Calculated properties

Within PBEsol, In2 Rh2 Zr3 in No. 139 is found to have a net magnetization of 0.00 μ_B/atom.

Al2TeS4 in P4/mcc was studied in r2SCAN (remark: the magnetic order is undecided), where its net magnetization equals 0.10 μ_B/atom.

Within r2SCAN, Y2Ge2O7 in P41212 is found to have a net magnetization of 0.00 μ_B/atom.

Ru1 Sb2 Zr2 in No. 224 was studied in r2SCAN, where its net magnetization equals 0.00 μ_B/atom.

Bi1 C1 Ti2 in No. 166 was studied in r2SCAN (remark: the magnetic order is undecided), where its net magnetization equals 0.07 μ_B/atom.

Within r2SCAN+D4, ThTe2 (thorium ditelluride) in No. 189 is found to have a net magnetization of 0.00 μ_B/atom.

Within r2SCAN+rVV10, Mg2 S4 Sn1 in No. 65 is found to have a net magnetization of 0.00 μ_B/atom.

Within r2SCAN, Ac1 Al8 Ba3 in No. 51 is found to have a net magnetization of 0.00 μ_B/atom.